Calculations on VH4 (space group C2/c) (fixed SnH4 cell) with r2SCAN+rVV10 yield a total magnetic moment per atom of 0.2 μ_B/atom.

Calculations on Li3NpS4 (space group Fmmm) with r²SCAN yield a total magnetic moment per atom of 0.2 μ_B/atom.

With vdW-DF-C09, we obtain for BaCuZn2 (space group Cmcm) an electronic density of states near the Fermi level (within about 0.2 eV) of 0.508 states/eV per atom.

Calculations on ZrTa3Pt2Ge4 (space group Cm) (+1% [001] uniaxial strain, lateral dimensions fixed) with GGA-PBEsol yield an electronic density of states near the Fermi level (within about 0.2 eV) of 0.376 states/eV per atom, a strain-induced change in total energy of 1.242 meV atom⁻¹ and a uniaxial stress σ (positive in tension) of 2.430 GPa.

With rMS-RPBEl, we obtain for Ba4AsSe3 (space group Pm-3m) a formation energy from the elements of -1.8 eV atom⁻¹.

With PET-OMat-S (machine-learned potential), we obtain for Sc2VAsO8 (space group Amm2) a volume of 13 Å³ per atom.

Calculations on V2TiMoS8 (space group Pmm2) with rVV10 yield a volume of 18 Å³ per atom.

Calculations on HgZnSSe (space group R3m) (+3% biaxial strain in the (0001) plane) with Stillinger-Weber (force field) yield a strain-induced change in total energy of 15.26 meV atom⁻¹ and a half-trace of the in-plane stress tensor (compression negative) of 3.425 GPa.